Calculated properties

When a neutral Ag vacancy defect (Vac(Ag)) in AgPdSc2 in Fm-3m (supercell size: 32 atoms) is calculated with HSE06, the density of states within about 0.4 eV of the Fermi energy is 0.586 states/eV per atom.
We ran SCAN+rVV10 on Ta at a substitutional site (Ta(Pd)) in Pd in Fm-3m (doped with 6.25% tantalum) and found that its density of states within about 0.4 eV of the Fermi energy is 1.182 states/eV per atom.
We ran LDA on Co on the Mg site (Co(Mg)) in trirutile Ta2MgO6 (1-in-4 replacement) and found that its total spin moment ms of the cell is 3.001 μB and its largest atomic spin magnetic moment is 2.517 μB.
When a (100)-oriented RuZr5 surface in C2/m (5.1 Å slab) is calculated with optB88-vdW (remark: doubtful: it includes the strain energy of another functional's geometry), the surface energy γ is 1.73 J/m2.